Calculated properties

| formula | symmetry | system | functional | remark | result |
|---|---|---|---|---|---|
| (110) PbB2Se4 surface | #14 | - | DFT (r2SCAN) | - | specific surface energy 0.17 J/m2 |
| LaSnSe3 | #14 | - | r²SCAN+rVV10 | - | heat of formation -1.28 eV/atom |
| Ba3In(BO3)3 | #148 | - | DFT (r2SCAN) | - | heat of formation -2.83 eV/atom |
| ordered CdTe0.25Se0.75 | #121 | - | DFT (r2SCAN) | - | incompressibility 48 GPa |
| HgGaSbTe | #160 | point defect K_i | a hydrogen-like model (on r²SCAN+rVV10's band mass) | a hydrogen-like estimate | donor ionization energy ΔE_D from the conduction band edge 0.00 eV; trap depth of the deepest defect level, relative to the nearest band edge 0.00 eV |
| ilmenite potassium metaantimonate | - | - | DFT (r2SCAN) | - | magnetic moment per atom 0.00 Bohr magnetons per atom |
| LiCaAs | #216 | - | hybrid DFT (HSE06) | - | computed direct gap E_g^dir 2.42 eV; computed E_g (with SOC) 1.61 eV; calculated density 3.27 g/cm^3; energy above the lowest-energy combination of other phases 236 meV atom⁻¹ |
| (100) zirconium orthosilicate surface | #141 | - | DFT (r2SCAN) | - | semilocal electron affinity χ = E_vac − E_C 2.93 eV; VBM depth below vacuum (semi-local functional) 8.17 eV |
| (110) Gd3Ni6In2 surface | #229 | - | DFT (r2SCAN) | - | specific surface energy 1.12 J/m2 |
| Ca7CuPt24O48 | #65 | - | DFT (r2SCAN) | the magnetic order is undecided | largest local moment 0.55 μB; spontaneous magnetization 0.01 T; energy gain of the FM state over the most stable alternative spin configuration 0.0 meV per magnetic atom |
| tricalcium aluminate | #139 | - | an optimally tuned hybrid | - | computed E_gap 5.47 eV |
| RuIn2 | #123 | - | DFT (r2SCAN) | - | magnetic moment per atom 0.00 Bohr magnetons per atom |